Simulation summary

LiHSe in Cc, +0.8% uniaxial strain along [001]; r²SCAN; lowest zone-center optical phonon frequency (negative if imaginary) 79.48 cm-1
Ga2ZnIr3 in P4/mmm, #123; N12; cell volume per atom 13.7 Å^3/atom
Y2NBi in P4/nmm, #129, -1% biaxial strain in the (110) plane; r²SCAN; out-of-plane strain ε⊥ for the (110) orientation 0.264 %
Cu4PdZn3 in Im-3m, #229; HSE; near-Fermi-level density of states (DOS, window half-width ≈ 0.4 eV) 0.244 states/eV per atom; maximum phonon frequency at Γ (simulation cell) 235.4 cm-1
Cu4ScLi in F-43m, #216; PET-OMAD-S (machine-learned potential) (remark: without LO-TO splitting); highest-frequency Γ mode without LO–TO splitting 329 cm-1
NbZn2Ga in P4/mmm, -2.25% uniaxial strain along [100]; PET-OMat-S (machine-learned potential); cell volume per atom 15.3 Å^3/atom
SnGe2C in R3m, #160, at 4 GPa; LDA; cell volume per atom 17.7 Å^3/atom
K2NiF4-type Ca2SiO4, +1.6% uniaxial strain along [110]; r²SCAN; average strain perpendicular to the loading direction -0.276 %